DFT results

[r2SCAN] Ir1 Li1 O6 Sr2 in I4/m, No. 87, V_O[0] defect, O-rich growth conditions: ΔE_f = 0.67 eV
[r2SCAN] Cu3 In5 Sn1 (0001) in P3m1, No. 156, slab: large: ΔE_H* (r2SCAN) = 0.05 eV